DFT results

Crystal, Symmetry, Case, Method, Remark, Result
GaIn₃N₄, #8, -2.4% biaxial strain in the (001) plane, PBE, -, mean atomic volume 14.5 A^3/atom
LuNiPtSi₂, #107, -, PBEsol, -, formation enthalpy -0.87 eV per atom
N₂SiZn, #166, -3% biaxial strain in the (0001) plane, GW (G0W0@PBE), -, theoretical band gap 3.67 eV
Cs2CdSeSO6, R3m, at 4.5 GPa, PBEsol, -, CBM effective mass 0.67 m0
CdHgZnTe3, Imm2, -, LDA, -, mean atomic volume 31.2 A^3/atom
Au₄Zr₃, #148, -, SevenNet-0 (machine-learned potential), -, mean atomic volume 20.0 A^3/atom
Hf2TiC3, P-3m1, +1.5% biaxial strain in the (0001) plane, PET-OMAD-S (machine-learned potential), -, strain energy 7.563 meV/atom; average in-plane stress (tensile positive) 6.965 GPa
AlC₂Cr₄Ge, #187, -, PBEsol, -, a 2.856 Å; cell parameter along the c axis 12.25 Å; ρ_calc 6.362 g/cm^3; average nearest-neighbor distance 2.113 Å
Cs₂GeI₆Sn, #83, -, MACE-MPA-0 (machine-learned potential), -, formation enthalpy -1.04 eV per atom
SSeSn₂, #31, +2% biaxial strain in the (010) plane, LDA, -, mean atomic volume 25.0 A^3/atom
O₁₂P₃RbSn₂, #148, -, PBEsol, -, CBM effective mass 0.53 m0
Si2CGe, I-42d, -, PBEsol, without LO-TO splitting, highest phonon wavenumber at q = 0 (without LO–TO splitting) 702 cm^-1